Simulation summary

Q: What does RPBE//r2SCAN+rVV10 give for the reaction 1/2 N2(g) → N(surface) on Mo(211) slab, initially bare, with N surface coverage of 6.2 atoms per square nanometre (0.97 nm² supercell) (remark: r2SCAN+rVV10 missed its lab check; r2SCAN+rVV10's magnetism here may be an artefact)?
A: The mean reaction energy (from zero up to this coverage) is -1.13 eV and the mean reaction energy (from 4.1 per nm² up to this coverage) is -1.03 eV.

Task: estimate the LC-ωPBE-D3(BJ)/SMD//B3LYP-D4 result for the reaction Si(OSiH3)(OH)F-OSiH3 + HF + H3PO4 (aq, Si-O cleavage, SiO2 cluster model) (associative reaction path, 1 M etchant as a preformed complex, 3 added explicit waters) (remark: this method missed its lab check; a structure keeps a stray imaginary mode).
Answer: Gibbs energy of the first intermediate relative to the separated reactants (adduct, 25 °C) 26.4 kJ/mol